Simulation summary

parallel bilayer of H-MoTe2 midway between AbA BcB and AbA CaC stacking, anions in capital letters, lowest plane first, electric field D/ε0 applied along the stacking axis, positive bottom to top, atoms not allowed to move; rev-vdW-DF2 (remark: not checked against measurements); relative stacking energy at -2 V/nm (AbA BcB at the same field set to zero): 23.12 meV per unit cell; relative stacking energy at -1 V/nm (AbA BcB at the same field set to zero): 22.81 meV per unit cell; relative stacking energy at -0.4 V/nm (AbA BcB at the same field set to zero): 22.62 meV per unit cell; relative stacking energy at 0 V/nm (AbA BcB at the same field set to zero): 22.48 meV per unit cell; relative stacking energy at 0.4 V/nm (AbA BcB at the same field set to zero): 22.34 meV per unit cell; relative stacking energy at 1 V/nm (AbA BcB at the same field set to zero): 22.12 meV per unit cell
parallel-stacked bilayer WS2 at the midpoint of the sliding path from AbA BcB to AbA CaC, anions in capital letters, lowest plane first, electric field D/ε0 applied along the stacking axis, positive bottom to top, atoms not allowed to move; r²SCAN+rVV10 (remark: not checked against measurements); relative stacking energy at -2 V/nm (AbA BcB at the same field set to zero): 14.29 meV per unit cell; relative stacking energy at -1 V/nm (AbA BcB at the same field set to zero): 14.04 meV per unit cell; relative stacking energy at -0.4 V/nm (AbA BcB at the same field set to zero): 13.89 meV per unit cell; relative stacking energy at 0 V/nm (AbA BcB at the same field set to zero): 13.79 meV per unit cell; relative stacking energy at 0.4 V/nm (AbA BcB at the same field set to zero): 13.69 meV per unit cell; relative stacking energy at 1 V/nm (AbA BcB at the same field set to zero): 13.53 meV per unit cell